Relaxed structures from a DFT study of an O vacancy near the interface of amorphous Al2O3 on β-Ga2O3(-201)

They can include metastable forms and reference structures, such as a clean host or a free molecule. Learned potentials proposed many of the starting structures, and made any amorphous part.

A periodic cell (Al96Ga120O323), relaxed in HSE06:
539
Lattice="10.9108 10.5813 0 -10.2616 10.5813 0 0 0 25.3893" pbc="T T T"
Al 0.465 9.933 0.027
Al 0.789 20.513 0.025
Ga -4.617 8.685 0.115
Ga 5.974 8.678 0.108
Ga 3.675 6.657 0.214
Ga 3.999 17.235 0.225
Ga -0.71 2.249 0.35
Ga 1.686 4.235 0.433
Ga -2.427 10.726 0.422
Ga 8.158 10.721 0.417
Ga -0.387 12.832 0.353
Ga 2.012 14.809 0.456
O 3.372 4.854 0.816
O -5.139 6.941 0.773
O 5.448 6.94 0.771
O 3.699 15.432 0.829
O -2.981 9.077 1.026
O 7.607 9.073 1.023
O 0.987 2.667 1.072
O 0.398 5.514 1.067
O -5.823 9.953 1.105
O 4.767 9.951 1.103
O 1.305 13.246 1.09
O 0.723 16.093 1.073
O -2.193 6.13 1.165
O -0.667 11.045 1.175
O 9.92 11.043 1.169
O -6.378 12.489 1.239
O 4.21 12.486 1.242
O -4.055 14.595 1.16
O 6.532 14.594 1.162
O -1.868 16.712 1.168
O 2.614 7.688 1.291
O -0.097 8.491 1.315
O -8.739 10.425 1.319
O 1.848 10.424 1.32
O -3.61 12.014 1.262
O 6.98 12.011 1.262
O 2.937 18.271 1.295
O 0.229 19.071 1.316
O -1.772 3.381 1.412
O -1.446 13.965 1.417
Ga -4.134 5.886 2.014
Ga -3.81 16.468 2.013
Ga -5.924 14.343 2.081
Ga 4.666 14.339 2.087
Ga 1.039 7.189 2.249
Ga -1.897 8.027 2.182
Ga -7.37 9.277 2.164
Ga 3.218 9.275 2.16
Ga -8.188 12.183 2.229
Ga 2.4 12.178 2.235
Ga -1.572 18.607 2.182
Ga 1.363 17.771 2.254
Ga -5.194 11.375 2.416
Ga 5.393 11.372 2.416
Ga -1.208 4.946 2.476
Ga -2.993 13.481 2.479
Ga 7.595 13.479 2.479
Ga -0.884 15.527 2.481
Ga 0.257 10.107 2.627
Ga 0.582 20.69 2.625
O 4.933 5.314 3.114
O -3.472 7.365 3.142
O 7.114 7.365 3.143
O 5.261 15.895 3.118
O 2.757 3.215 3.152
O 3.083 13.793 3.157
O -0.693 6.715 3.261
O -6.947 10.969 3.299
O 3.64 10.966 3.3
O -4.758 13.107 3.335
O 5.83 13.105 3.336
O -0.368 17.297 3.264
O -2.919 4.636 3.36
O 2.074 6.029 3.43
O -6.298 8.186 3.419
O 4.289 8.186 3.417
O 1.483 8.831 3.412
O -1.334 9.453 3.446
O 9.252 9.454 3.444
O -2.596 15.218 3.362
O 2.399 16.61 3.432
O 1.807 19.415 3.414
O 0.619 1.081 3.477
O -4.132 10.255 3.509
O 6.455 10.254 3.509
O 0.945 11.658 3.483
O -0.065 3.928 3.567
O -1.938 12.347 3.601
O 8.649 12.346 3.601
O 0.26 14.509 3.573
Ga 3.783 6.496 3.955
Ga -4.6 8.536 4.013
Ga 5.986 8.536 4.012
Ga 4.109 17.077 3.957
Ga 1.657 4.358 4.068
Ga 1.983 14.938 4.071
Ga -0.579 2.266 4.15
Ga -2.47 10.684 4.156
Ga 8.117 10.684 4.156
Ga -0.255 12.846 4.15
Ga -0.826 6.879 5.135
Ga -0.502 17.46 5.137
Ga -3.022 4.766 5.21
Ga -7.064 11.099 5.158
Ga 3.522 11.099 5.158
Ga -4.879 13.226 5.195
Ga 5.707 13.226 5.196
Ga -2.697 15.346 5.211
Ga 1.385 8.952 5.253
Ga 1.709 19.534 5.254
O -1.317 5.204 5.723
O 0.855 7.275 5.738
O -7.515 9.429 5.747
O 3.072 9.429 5.747
O -5.363 11.538 5.713
O 5.223 11.538 5.713
O -3.184 13.661 5.749
O 7.403 13.661 5.748
O -0.993 15.786 5.726
O 1.18 17.857 5.74
O 1.501 4.483 5.933
O 3.675 6.6 5.863
O -4.717 8.704 5.896
O 5.869 8.704 5.896
O 1.826 15.065 5.936
O 3.999 17.182 5.865
O -0.709 2.387 5.998
O -4.168 5.955 5.958
O -1.969 8.05 5.957
O 0.214 10.161 5.994
O -2.571 10.836 5.997
O 8.016 10.836 5.997
O -8.192 12.29 5.974
O 2.394 12.29 5.975
O -0.385 12.968 5.999
O -6.029 14.416 5.952
O 4.557 14.417 5.953
O -3.843 16.537 5.958
O -1.645 18.632 5.958
O 0.539 20.743 5.994
Ga 4.856 5.381 6.947
Ga -6.483 8.351 6.941
Ga 4.103 8.35 6.941
Ga 5.181 15.963 6.947
Ga 0.507 1.135 6.99
Ga 2.683 3.251 6.977
Ga -0.294 4.143 6.988
Ga 1.903 6.231 6.957
Ga -3.529 7.489 6.961
Ga 7.057 7.489 6.961
Ga -1.351 9.588 6.99
Ga 9.236 9.589 6.991
Ga -4.328 10.483 6.974
Ga 6.258 10.483 6.974
Ga 0.831 11.716 6.99
Ga -2.153 12.609 7.016
Ga 8.433 12.61 7.015
Ga 3.007 13.833 6.978
Ga 0.03 14.724 6.989
Ga 2.228 16.813 6.958
O 2.525 7.785 7.946
O 2.85 18.366 7.948
O 0.919 2.905 7.996
O -1.858 3.578 8.005
O 3.107 5.027 7.988
O 0.347 5.665 7.996
O -5.308 7.128 7.978
O 5.278 7.128 7.977
O -3.127 9.232 7.992
O 7.459 9.233 7.992
O -5.872 9.896 7.97
O 4.714 9.896 7.97
O -0.946 11.363 8.007
O 9.64 11.363 8.007
O -3.718 12.031 7.998
O 6.868 12.031 7.998
O 1.243 13.486 7.997
O -1.533 14.159 8.006
O 3.431 15.609 7.99
O 0.672 16.246 7.998
O -2.498 6.425 8.219
O -0.312 8.523 8.222
O -8.716 10.645 8.222
O 1.87 10.645 8.22
O -6.535 12.772 8.212
O 4.051 12.772 8.212
O -4.366 14.901 8.216
O 6.22 14.902 8.216
O -2.174 17.006 8.22
O 0.012 19.105 8.224
Ga -3.008 4.764 8.805
Ga -0.805 6.85 8.793
Ga 1.385 8.961 8.773
Ga -7.019 11.088 8.763
Ga 3.566 11.088 8.762
Ga -4.856 13.229 8.792
Ga 5.73 13.23 8.792
Ga -2.684 15.345 8.805
Ga -0.481 17.432 8.794
Ga 1.709 19.543 8.774
Ga -5.41 7.254 9.846
Ga 5.176 7.253 9.846
Ga 0.794 3.044 9.857
Ga 2.985 5.152 9.86
Ga -3.234 9.364 9.857
Ga 7.352 9.364 9.855
Ga -1.063 11.492 9.864
Ga 9.523 11.493 9.865
Ga 1.117 13.626 9.857
Ga 3.309 15.734 9.861
O 0.31 1.358 10.403
O 2.495 3.47 10.4
O 4.677 5.586 10.428
O -3.721 7.686 10.419
O 6.865 7.686 10.419
O -1.544 9.808 10.411
O 9.041 9.81 10.412
O 0.635 11.94 10.402
O 2.818 14.052 10.402
O 5.001 16.169 10.431
O -0.365 4.237 10.636
O -6.574 8.436 10.625
O 4.011 8.437 10.621
O 1.261 9.088 10.631
O -4.394 10.569 10.616
O 6.193 10.569 10.619
O -7.134 11.216 10.623
O 3.451 11.217 10.622
O -2.219 12.691 10.638
O 8.367 12.694 10.637
O -0.04 14.818 10.638
O 1.586 19.669 10.634
O -3.109 4.894 10.672
O 1.834 6.337 10.668
O -0.912 6.99 10.659
O -4.961 13.352 10.655
O 5.623 13.353 10.655
O -2.783 15.474 10.672
O 2.159 16.918 10.674
O -0.588 17.571 10.66
Ga -5.941 9.985 11.625
Ga 4.641 9.985 11.622
Ga -8.907 10.864 11.626
Ga 1.678 10.863 11.625
Ga -3.778 12.11 11.648
Ga 6.806 12.114 11.646
Ga -1.918 3.659 11.658
Ga 0.261 5.767 11.685
Ga -2.695 6.635 11.711
Ga 2.458 7.874 11.662
Ga -0.5 8.738 11.665
Ga -6.727 12.995 11.663
Ga 3.858 12.996 11.663
Ga -1.595 14.238 11.658
Ga -4.561 15.113 11.71
Ga 6.024 15.116 11.711
Ga 0.584 16.347 11.688
Ga -2.37 17.215 11.711
Ga 2.784 18.456 11.666
Ga -0.175 19.32 11.664
O 0.115 10.296 12.618
O -8.28 12.398 12.627
O 2.306 12.397 12.627
O 0.439 20.876 12.619
O -4.266 6.077 12.698
O -2.064 8.184 12.656
O -7.712 9.615 12.665
O 2.872 9.615 12.663
O -5.53 11.759 12.714
O 5.054 11.761 12.714
O -3.331 13.886 12.739
O 7.253 13.889 12.736
O -6.138 14.547 12.655
O 4.447 14.548 12.657
O -3.942 16.658 12.693
O -1.741 18.768 12.654
O -0.874 2.584 12.834
O -1.467 5.425 12.77
O 0.682 7.544 12.785
O -4.904 8.918 12.837
O 5.675 8.917 12.834
O -2.742 11.032 12.84
O 7.844 11.04 12.838
O -0.55 13.165 12.835
O -1.142 16.007 12.774
O 1.002 18.125 12.79
O 1.298 4.684 12.855
O 1.619 15.265 12.86
O 3.462 6.849 12.952
O 3.787 17.432 12.958
Ga 0.82 3.006 13.388
Ga -3.221 9.359 13.418
Ga 7.358 9.365 13.398
Ga -1.046 11.487 13.351
Ga 9.543 11.489 13.352
Ga 1.143 13.585 13.39
Ga 2.965 5.154 13.458
Ga -5.425 7.278 13.467
Ga 5.16 7.274 13.466
Ga 3.288 15.736 13.459
Al -7.798 9.745 14.432
Al 2.785 9.738 14.431
Al -5.592 11.797 14.52
Al 4.987 11.801 14.519
Al -3.372 13.969 14.539
Al 7.211 13.974 14.535
Al -1.444 5.505 14.593
Al 0.557 7.652 14.6
Al -1.123 16.085 14.598
Al 0.875 18.233 14.603
O -6.141 10.16 14.937
O 4.441 10.159 14.931
O -3.965 12.347 14.997
O 6.616 12.353 14.99
O -2.039 3.887 15.065
O 0.19 5.984 15.113
O -8.967 10.84 15.139
O 1.618 10.829 15.144
O -1.714 14.468 15.075
O 0.509 16.569 15.127
O 0.737 2.918 15.215
O 2.158 8.246 15.157
O 7.258 9.502 15.243
O -1.178 11.566 15.186
O 9.408 11.566 15.187
O 1.059 13.488 15.214
O -4.595 15.117 15.208
O 5.992 15.12 15.217
O 2.475 18.833 15.155
O 2.88 5.046 15.265
O -2.569 6.684 15.317
O -5.243 7.382 15.312
O 5.338 7.38 15.31
O -3.321 9.497 15.257
O 3.198 15.626 15.266
O -2.258 17.277 15.295
O -0.603 8.763 15.402
O -6.733 12.897 15.358
O 3.849 12.896 15.367
O -0.289 19.339 15.419
Al -4.147 6.08 15.922
Al -3.829 16.653 15.925
Al -8.405 12.303 16.003
Al 2.174 12.294 16.009
Al -2.954 11.27 16.118
Al 7.622 11.286 16.118
Al -6.196 14.484 16.108
Al 4.386 14.487 16.112
Al -0.942 2.746 16.206
Al -5.021 9.064 16.164
Al 5.537 9.071 16.155
Al -0.092 10.363 16.176
Al 10.493 10.368 16.186
Al -0.615 13.32 16.216
Al 1.367 5.168 16.447
Al -2.129 8.304 16.429
Al 8.391 8.338 16.363
Al 1.692 15.745 16.454
Al 2.329 8.325 16.961
O 5.949 10.728 17.039
O 8.291 12.867 17.041
Al 2.653 18.923 16.952
O 0.102 1.391 17.123
O -4.624 10.716 17.053
O 0.43 11.957 17.121
O -2.285 12.854 17.059
O -0.098 4.183 17.181
O -1.87 10.217 17.238
O 8.7 10.228 17.235
O 0.257 14.743 17.19
O 1.501 6.796 17.343
O -3.836 8.089 17.339
O 6.73 8.109 17.326
O -6.643 9.059 17.254
O 3.937 9.062 17.251
O 2.659 4.193 17.434
O -3.659 5.26 17.395
O 3.002 14.793 17.441
O -3.324 15.843 17.393
O 1.826 17.387 17.353
O 1.378 20.078 17.441
O 1.032 9.467 17.453
O -7.656 11.635 17.545
O 2.921 11.624 17.549
O -1.279 7.2 17.707
O -5.163 14.112 17.668
O 5.426 14.102 17.677
Al -6.171 10.731 17.908
Al 4.41 10.731 17.913
Al -3.264 14.022 18.091
Al 7.301 13.993 18.082
Al -9.182 11.034 18.284
Al 1.395 11.015 18.288
Al -1.967 16.592 18.273
Al -2.379 5.952 18.36
Al 3.817 4.121 18.728
Al 0.327 7.421 18.691
Al 4.15 14.704 18.741
Al -2.469 11.128 18.822
Al 8.111 11.106 18.83
Al 0.77 17.937 18.795
Al -0.369 4.109 18.911
Al -0.037 14.69 18.922
O -2.121 4.261 18.972
O -1.78 14.859 18.968
Al -3.953 8.277 19.112
Al 6.632 8.257 19.105
O -3.63 12.509 19.162
O 6.957 12.494 19.162
O 0.113 5.746 19.556
O 2.106 7.904 19.626
O 0.558 16.277 19.604
O 2.441 18.475 19.648
O 4.169 5.562 19.673
O -3.105 6.809 19.723
O -5.659 8.345 19.714
O 4.925 8.338 19.706
O -3.039 9.637 19.707
O 7.546 9.62 19.708
O -5.893 11.027 19.659
O 4.695 11.024 19.662
O 4.51 16.143 19.685
O -2.761 17.386 19.686
O 0.455 2.873 19.857
O -0.281 8.584 19.923
O 9.464 11.25 19.896
O -1.122 11.265 19.898
O 0.787 13.446 19.87
O 0.057 19.142 19.918
O -9.099 10.759 19.951
O 1.488 10.754 19.955
O -6.779 13.521 20
O 3.813 13.521 20.008
Al -6.956 7.176 20.136
Al 3.61 7.177 20.121
Al 5.546 12.644 20.279
Al -5.04 12.651 20.274
Al 1.934 3.065 20.816
Al 1.234 9.105 20.841
Al -6.164 9.721 20.794
Al 4.417 9.709 20.789
Al 2.263 13.637 20.829
Al -0.067 1.273 20.904
Al -1.525 9.605 20.865
Al 9.059 9.586 20.863
Al 0.263 11.854 20.907
Al 1.562 19.704 20.855
O -4.455 14.295 20.976
O 6.137 14.292 20.98
Al 5.031 5.296 21.34
Al 0.324 5.814 21.304
Al -2.595 6.493 21.394
Al 5.362 15.873 21.359
Al 0.666 16.359 21.356
Al -2.267 17.063 21.356
O 1.662 4.653 21.667
O 2.002 15.207 21.714
O -1.347 5.229 21.836
O -6.482 6.862 21.815
O 4.096 6.861 21.803
O -7.666 9.427 21.763
O 2.918 9.421 21.762
O -1.02 15.803 21.837
O -1.936 8.027 21.921
O 0.015 10.235 21.92
O -1.606 18.595 21.91
O 0.343 20.809 21.915
O 1.561 1.823 21.953
O 0.905 7.311 22.003
O 5.739 12.046 21.973
O -4.856 12.05 21.971
O 1.896 12.393 21.964
O 1.237 17.876 22.019
O -4.17 6.237 22.081
O 6.417 6.24 22.051
O -5.042 9.32 22.085
O 5.542 9.316 22.081
O -1.098 2.198 22.241
O -0.768 12.782 22.248
O -2.439 10.534 22.332
O 8.15 10.522 22.327
Al 6.489 10.638 22.749
O 4.29 4.409 22.769
Al -5.094 7.646 22.827
Al 5.493 7.639 22.813
Al -4.1 10.648 22.751
Al -4.658 13.711 22.762
Al 5.939 13.703 22.767
O 4.63 14.986 22.787
Al -1.697 3.728 22.903
Al -1.377 14.306 22.905
Al 2.647 4.757 23.165
Al -0.995 11.218 23.217
Al 9.589 11.214 23.217
Al 2.989 15.319 23.199
O -3.392 3.686 23.498
O -3.074 14.27 23.495
Al -7.476 9.407 23.556
Al 3.109 9.4 23.551
Al 1.732 1.717 23.675
Al 0.977 7.365 23.732
Al -1.957 8.297 23.665
Al 2.062 12.289 23.685
Al 1.312 17.941 23.747
Al -1.629 18.866 23.656
O -3.664 7.97 23.987
O 6.923 7.961 23.978
O 2.054 3.406 24.144
O -7.211 11.111 24.099
O 3.38 11.101 24.104
O 2.195 6.128 24.213
O -0.722 7.04 24.24
O -6.312 8.163 24.188
O 4.274 8.152 24.183
O 2.393 13.971 24.174
O 2.533 16.705 24.228
O -0.392 17.616 24.244
O 1.532 8.944 24.262
O 1.859 19.525 24.265
O 0.237 1.019 24.357
O -0.841 4.147 24.411
O -1.166 9.723 24.406
O 9.422 9.715 24.4
O 0.563 11.601 24.366
O -4.994 12.992 24.407
O 5.6 12.983 24.41
O -0.518 14.725 24.413
O -4.395 10.495 24.503
O 6.198 10.487 24.502
O -2.001 12.247 24.686
O 8.587 12.241 24.681
Al -5.775 11.548 25.146
Al 4.815 11.54 25.149
Al -3.447 13.45 25.148
Al 7.145 13.446 25.153
Al -1.003 5.657 25.297
Al -0.678 16.234 25.302
